DFT results

We ran r2SCAN on Sc₄Pd₂AuGa (space group R3̄m) and found that its wavelength (dip in reflectance) is 420 nm and its reflectance (dip in reflectance) is 29 %.

When Mo4Mn3 (space group P6/mmm) is calculated with r2SCAN, the wavelength (dip in reflectance) is 410 nm and the reflectance (dip in reflectance) is 55 %.